DFT results

DFT (r2SCAN) gives La3SbO3 [Fmmm] a calculated density of 5.72 g/cm3, a decomposition energy (negative if stable) of -40 meV per atom and a crystal binding energy relative to isolated atoms of 6.38 eV/atom.

r2SCAN with the gap of HSE06, with independent particles predicts that Li2Ba6AgRe3N12 [P21/m] has an imaginary part of the film's refractive index at 193 nm of 1.18 and a film refractive index at 193 nm of 2.24.